Computed values

We ran HSE06 on C3H16N2O8P2 in C2/c and found that its calculated minimum direct energy gap is 7.75 eV and its bandgap calculated with spin–orbit coupling (SOC) is 7.69 eV.
When K2TbYTe4 in P2/m is calculated with HSE06 (remark: 4f levels left out), the calculated minimum direct energy gap is 1.93 eV, the bandgap calculated with spin–orbit coupling (SOC) is 1.63 eV and the calculated lowest direct energy gap with spin–orbit effects is 1.63 eV.
When SrMnO2Br in Cmcm is calculated with r²SCAN+U, the calculated minimum direct energy gap is 3.48 eV.
When KPdPaSe3 in Cmcm is calculated with HSE06, the calculated minimum direct energy gap is 1.52 eV, the bandgap calculated with spin–orbit coupling (SOC) is 1.21 eV and the calculated lowest direct energy gap with spin–orbit effects is 1.36 eV.
When RaCoF6 in P-1 is calculated with HSE06, the calculated minimum direct energy gap is 3.78 eV and the bandgap calculated with spin–orbit coupling (SOC) is 3.77 eV.
We ran HSE06 on Ra2OsO6 in Fm-3m and found that its calculated minimum direct energy gap is 2.34 eV, its bandgap calculated with spin–orbit coupling (SOC) is 2.29 eV and its calculated lowest direct energy gap with spin–orbit effects is 2.31 eV.
When C5H16ClN2O4PPd in P-1 is calculated with HSE06, the calculated minimum direct energy gap is 4.02 eV and the bandgap calculated with spin–orbit coupling (SOC) is 4.00 eV.
We ran HSE06 on K2BeS2 in Ibam and found that its calculated minimum direct energy gap is 4.52 eV and its bandgap calculated with spin–orbit coupling (SOC) is 4.31 eV.
We ran r²SCAN on Cs4PbNp3O12 in Im-3m and found that its calculated minimum direct energy gap is 1.71 eV and its bandgap calculated with spin–orbit coupling (SOC) is 1.16 eV.
When NaCa3RhO6 in R-3c is calculated with HSE06, the calculated minimum direct energy gap is 1.42 eV.
When CeBr3 in P63/m is calculated with HSE06, the calculated minimum direct energy gap is 4.34 eV.
When LiBaCoF6 in P21/c is calculated with r²SCAN+U, the calculated minimum direct energy gap is 2.79 eV.
When Mn3OF5 in P1 is calculated with HSE06, the calculated minimum direct energy gap is 1.77 eV.
We ran HSE06 on Zn4B2S6O25 in P-3 and found that its calculated minimum direct energy gap is 6.98 eV and its bandgap calculated with spin–orbit coupling (SOC) is 6.97 eV.
When Ba3(CO3)Cl4 in Pnma is calculated with HSE06, the calculated minimum direct energy gap is 6.51 eV and the bandgap calculated with spin–orbit coupling (SOC) is 6.51 eV.
We ran HSE06 on Ba2CuCr2F14 in C2/c and found that its calculated minimum direct energy gap is 2.12 eV.
When C9H11N3O2S in Cc is calculated with HSE06, the calculated minimum direct energy gap is 3.33 eV and the bandgap calculated with spin–orbit coupling (SOC) is 3.33 eV.
We ran HSE06 on FrHgF5 in Imma and found that its calculated minimum direct energy gap is 0.84 eV.
We ran HSE06 on Eu4OI6 in P63mc and found that its calculated minimum direct energy gap is 3.21 eV and its bandgap calculated with spin–orbit coupling (SOC) is 2.95 eV.
When Bi12GeO20 in I23 is calculated with HSE06, the calculated minimum direct energy gap is 3.97 eV, the bandgap calculated with spin–orbit coupling (SOC) is 3.28 eV and the calculated lowest direct energy gap with spin–orbit effects is 3.55 eV. As measured, Bi12GeO20 (I23) has an optical gap of 3.0 eV (approximate absorption edge).
When double perovskite Gd2MgTiO6 is calculated with r²SCAN, the calculated minimum direct energy gap is 3.81 eV.
When CsCrP2O2Se5 in P1 is calculated with HSE06, the calculated minimum direct energy gap is 1.95 eV.
When GaCr2Ti2S8 in Imm2 is calculated with HSE06, the calculated minimum direct energy gap is 1.39 eV.
When Cs2AgGaCl6 in Fm-3m is calculated with HSE06, the calculated minimum direct energy gap is 2.30 eV and the bandgap calculated with spin–orbit coupling (SOC) is 2.28 eV.